Calculations on NV⁻ in (0, 0, +1.5)%-strained diamond with r2SCAN with broken-symmetry determinants yield a singlet–triplet splitting E(singlet) − E(triplet) of 0.29 eV.
With r2SCAN energies of spin-polarised determinants, we obtain for VV (q = 0) in 3C-SiC with 2 back Sn and strain components (−0.35%, −0.35%, +0.5%) a singlet–triplet splitting E(singlet) − E(triplet) of 0.18 eV.